DFT results

When TaWGe₂Si₂ in C2/m, monoclinic (+1% biaxial strain in the (010) plane) is calculated with DFT (PBEsol), the distance from Si to its farthest first-shell neighbor is 2.761 Å and the perpendicular strain ε_⊥ along the (010) normal is -0.809 %.